Compound; System; Functional; Remark; Result
bare monoclinic ZrO2(-111); "surface Zr atom (bonded to 6 O, and to Cl of the adsorbate; 1.3 Å below the adsorbate-free surface's top heavy atom; one of 4 alike) beside reacted PCl3 (split into Cl2P (on O and Zr) and Cl (on Zr)), coverage 0.75 per nm²"; r2SCAN ΔSCF on r2SCAN+rVV10 geometries; "its lab check passed, but had no case like this; other products may be lower; less sure for a transition metal in a compound"; "zirconium 3d5/2 core-electron binding energy shift (ΔCEBE) from the same level in the substrate 0.09 eV; ΔBE_initial(Zr 3d5/2) vs. substrate peak 0.09 eV; final-state contribution to the Zr 3d5/2 core-level shift relative to the substrate peak 0.00 eV"
bare anatase TiO2(101); Zr atom (bonded to 4 Cl, and to 3 O of the surface) of intact adsorbed ZrCl4, coverage 0.86 per nm²; HSE06 ΔSCF on r2SCAN+rVV10 geometries; "not checked against measurements; less sure for a transition metal in a compound"; Zr 3d5/2 core-level shift with respect to Zr bound to 4 Cl atoms in gaseous ZrCl4 -1.66 eV
hydroxylated monoclinic (-111) HfO2 with surface densities of 2.3 × 10¹⁴ cm⁻² terminal OH, 2.3 × 10¹⁴ cm⁻² bridging OH and 2.3 × 10¹⁴ cm⁻² H2O; "Zr atom (in C6H18N3Zr; bonded to 3 N, and to 2 O of the surface) of the adsorbed product of the step O-H* + Zr(NMe2)4 → O-Zr(NMe2)3* + HNMe2, coverage 0.76 per nm²"; HSE06 ΔSCF on r2SCAN+rVV10 geometries; "not checked against measurements; the product may have lower forms; less sure for a transition metal in a compound"; ΔBE(Zr 3d5/2) relative to Zr bonded to 4 N in gas-phase Zr(NMe2)4 0.73 eV